the splitting of surface-bound CH3 into surface-bound CH2 and one hydrogen adatom on the silicon/titanium-terminated (131) face of C54 TiSi2 (a-axis shortest, c-axis longest) was studied in rev-vdW-DF2 (remark: not checked against measurements), where its reaction energy with each species adsorbed separately equals 0.02 eV.